{"compound": "HfTa2NbC4", "space_group": "R3m", "system": "(11-20) surface, 6.3 Å film", "method": "HISS", "density of states within about 0.2 eV of the Fermi energy [states/eV per atom]": 0.295}
{"compound": "Co₂UGe₂", "space_group": "Cmmm", "system": "substitutional Sn on the Ge site (SnGe) (site 1 of 2), 1 out of 12", "method": "PBEsol", "substitution energy E_sub [eV]": 1.3}
{"compound": "Ga₄Pd₂RuCa", "space_group": "R-3m", "system": "substitutional Hf on the Ca site (HfCa), 1 out of 4", "method": "PBEsol", "density of states within about 0.4 eV of the Fermi energy [states/eV per atom]": 0.397}
{"compound": "In₂Y₄O", "space_group": "I4/mmm", "system": "neutral O vacancy (VO), 35-atom cell, μ_i = μ_i(pure element)", "method": "r²SCAN+D3(BJ)", "formation enthalpy [eV]": 6.6}
{"compound": "Sb₂Se₂Te", "space_group": "R3m", "method": "HSE06+D3(BJ)", "theoretical widest gap in the density of states around E_F [eV]": 0.510, "theoretical highest occupied to lowest unoccupied eigenvalue gap [eV]": 0.510}
{"compound": "CoFe", "space_group": "Cmme", "system": "(010) surface, 5.9 Å film", "method": "PBEsol", "work function [eV]": 5.0}
{"compound": "VW₃Se₈", "space_group": "P-6m2", "method": "r²SCAN+D3(BJ)", "density of states within about 0.4 eV of the Fermi energy [states/eV per atom]": 0.126, "electron spin polarization in an energy window around E_F [%]": -18.36, "largest single-site spin moment (m_max) [Bohr magnetons]": 1.117}
{"compound": "U2Fe2Sn", "space_group": "P4/mbm", "method": "PBEsol+SOC", "density of states within about 0.2 eV of the Fermi energy [states/eV per atom]": 1.309}
{"compound": "Pd₂ZrO₆", "space_group": "P-31m", "system": "substitutional Ag on the Pd site (AgPd), 1 out of 6", "method": "LDA", "remark": "doubtful: it includes the strain energy of another functional's geometry", "substitution energy E_sub [eV]": 2.4}
{"compound": "Zr₃HfSb₂P₂", "space_group": "P3m1", "system": "substitutional S on the P site (SP) (next to 3 Hf and 3 Zr), 1 out of 8", "method": "PBEsol", "substitution energy E_sub [eV]": -0.2}
{"compound": "CdCs₃Br₅", "space_group": "I4/mcm", "system": "neutral Cs vacancy (VCs) (11-fold site), 36-atom cell, μ_i = μ_i(pure element)", "method": "r²SCAN+D4", "formation enthalpy [eV]": 5.1}
{"compound": "Al₄Zn₃MgBa₂", "space_group": "P-4m2", "system": "neutral Al vacancy (VAl) (site 1 of 3), 30-atom host supercell", "method": "PBEsol", "density of states within about 0.4 eV of the Fermi energy [states/eV per atom]": 0.565}